DFT results

Compound  Symmetry  System  Functional  Remark  Result
cubic Ge4 Ni3 Pt1 Rh4  P-43m  under 12 GPa pressure  vdW-DF-cx  -  density of states within about 0.4 eV of the Fermi level 0.425 states/eV per atom
monoclinic Pt2 Se8 Ti1 V1  P2/m  -  GAM  -  density of states within about 0.4 eV of the Fermi level 0.506 states/eV per atom; spin polarisation near the Fermi level 35.77 %; largest spin moment on one atom 1.660 μB
monoclinic Ge1 S1 Sc6 Te4  C2/m  -  optB88-vdW  -  density of states within about 0.4 eV of the Fermi level 0.599 states/eV per atom
Ca3Ag2Sn2As4  P-3m1  +0.5% biaxial strain in the (0001) plane  rev-vdW-DF2  -  density of states within about 0.4 eV of the Fermi level 0.163 states/eV per atom; energy relative to the unstrained cell 0.427 meV/atom; mean in-plane stress, positive in tension 0.668 GPa
monoclinic Te8 Ti1 W1 Zr2  C2/m  (100) biaxial strain, ε∥ = -4.5%, ε⊥ = 0  rev-vdW-DF2  -  density of states within about 0.4 eV of the Fermi level 0.573 states/eV per atom; energy relative to the unstrained cell 42.49 meV/atom; mean in-plane stress, positive in tension -6.006 GPa
triclinic As4 Cd2 Ge1 Si1  P1  -  GGA-PBEsol  -  density of states within about 0.4 eV of the Fermi level 0.214 states/eV per atom
tetragonal As4 Ga1 In5 P2  P4mm  -  HSE  -  density of states within about 0.4 eV of the Fermi level 0.390 states/eV per atom
rhombohedral O12 Sc6 Ta1  R-3  using the Gd6TaO12 cell parameters  GGA-PBEsol  -  density of states within about 0.4 eV of the Fermi level 0.626 states/eV per atom
rhombohedral Al5 As6 Bi1 In2  R3m  -  SCAN+rVV10  -  density of states within about 0.4 eV of the Fermi level 0.110 states/eV per atom
tetragonal Co1 In6 Ni1 Pd4  I4/mmm  -  HSEsol  -  density of states within about 0.4 eV of the Fermi level 0.234 states/eV per atom; spin polarisation near the Fermi level -4.54 %; largest spin moment on one atom 1.867 μB
monoclinic Cr2 Cu2 S6 Sb1  C2/m  120° spin spiral  r²SCAN  -  density of states within about 0.4 eV of the Fermi level 0.194 states/eV per atom; largest spin moment on one atom 2.642 μB; energy relative to the parallel start 129.3 meV per Cr atom
BaLa5S8  I-4  -  GGA-PBEsol  -  density of states within about 0.4 eV of the Fermi level 0.575 states/eV per atom; shear modulus (Hill average) 38.71 GPa; Young's modulus (Hill average) 99.49 GPa; elastic constant C11 136.5 GPa; elastic constant C12 47.89 GPa; elastic constant C13 45.50 GPa
Zr2TeSe  P21/m  -  r²SCAN  -  density of states within about 0.4 eV of the Fermi level 0.509 states/eV per atom; energy relative to the Pmc21 order -5.532 meV/atom
tetragonal Ga5 Mn2 Sc1  I4/mmm  AFM stacking of FM (101) layers  r²SCAN  -  density of states within about 0.4 eV of the Fermi level 0.584 states/eV per atom; largest spin moment on one atom 3.248 μB
monoclinic Mo4 S1 Te9 Zr1  Cm  -  r²SCAN+rVV10  -  density of states within about 0.4 eV of the Fermi level 0.329 states/eV per atom
ζ-FeZn13  -  +1.2% (001) biaxial strain  r²SCAN+rVV10  -  density of states within about 0.4 eV of the Fermi level 0.270 states/eV per atom
monoclinic Cd1 Co4 Mg6 Si4 Zn1  Cm  -  GGA-PBEsol  -  density of states within about 0.4 eV of the Fermi level 0.345 states/eV per atom
trigonal Pt4 Se8 Te2 Zr1  P3m1  using the VPt4Se8Te2 cell parameters  r²SCAN+D3(BJ)  -  density of states within about 0.4 eV of the Fermi level 0.250 states/eV per atom; shear modulus (Hill average) 32.76 GPa; Young's modulus (Hill average) 81.96 GPa; elastic constant C11 165.7 GPa; elastic constant C12 53.96 GPa; elastic constant C13 35.26 GPa
orthorhombic C1 Mn2 Si1 Zr1  Cmcm  magnetic ordering: ferromagnetic  mTASK  -  density of states within about 0.4 eV of the Fermi level 0.522 states/eV per atom; spin polarisation near the Fermi level 9.70 %; largest spin moment on one atom 2.733 μB
Fe2Rh5Ni  I4/mmm  -  GGA-PBEsol  -  density of states within about 0.4 eV of the Fermi level 1.228 states/eV per atom; largest spin moment on one atom 2.725 μB
rhombohedral P4 Te3  R-3m  -  BEEF-vdW  doubtful  density of states within about 0.4 eV of the Fermi level 0.255 states/eV per atom
cubic Ag3 Mo4 O12  Im-3  -  HSE  -  density of states within about 0.4 eV of the Fermi level 0.175 states/eV per atom
cubic Cd1 F6 V1  Fm-3m  AFM stacking of FM (001) layers  GGA-PBEsol  -  density of states within about 0.4 eV of the Fermi level 0.526 states/eV per atom; largest spin moment on one atom 0.825 μB; energy relative to the ferromagnetic start 7.26 meV per V atom
orthorhombic Rh1 Sn2  Cmce  (010) biaxial strain, ε∥ = +2%, ε⊥ = 0  HSE  -  density of states within about 0.4 eV of the Fermi level 0.302 states/eV per atom; energy relative to the unstrained cell 13.09 meV/atom; mean in-plane stress, positive in tension 4.939 GPa
tetragonal Ag6 Al1 In1 Mg8  I4/mmm  -  LDA  -  density of states within about 0.4 eV of the Fermi level 0.302 states/eV per atom
orthorhombic Ru6 Ta1 Ti5  Cmmm  -3% (100) biaxial strain  r²SCAN  -  density of states within about 0.4 eV of the Fermi level 0.420 states/eV per atom; energy relative to the unstrained cell 39.00 meV/atom; mean in-plane stress, positive in tension -14.60 GPa
trigonal S7 Ta1 Te1 W3  P3m1  -  HSE06+D3(BJ)  -  density of states within about 0.4 eV of the Fermi level 0.157 states/eV per atom
NiSn4  P3121  -  BEEF-vdW  -  density of states within about 0.4 eV of the Fermi level 0.449 states/eV per atom
monoclinic Pb1 Rh6 Sn1  Cm  -  AM05  -  density of states within about 0.4 eV of the Fermi level 1.130 states/eV per atom
monoclinic Cr1 N6 Ti1 Zr4  C2/m  -  GGA-PBEsol  -  density of states within about 0.4 eV of the Fermi level 0.413 states/eV per atom; spin polarisation near the Fermi level 5.28 %; largest spin moment on one atom 0.644 μB
orthorhombic Hf1 Mn2 Ta1  Cmmm  -  r²SCAN  -  density of states within about 0.4 eV of the Fermi level 0.725 states/eV per atom; spin polarisation near the Fermi level -44.51 %; largest spin moment on one atom 0.493 μB
hexagonal Se3 Te1 Ti2  P-6m2  -  TASK  -  density of states within about 0.4 eV of the Fermi level 0.485 states/eV per atom